Calculated properties

formula & symmetry & case & functional & atomic volume [A^3/atom] \\
\hline
CuPt-ordered Ga2AsSb & - & - & PET-MAD-S 1.6 (machine-learned potential) & 25.8 \\
PbSnSTe & R3m & at 2 GPa & PET-OMAD-S (machine-learned potential) & 27.2 \\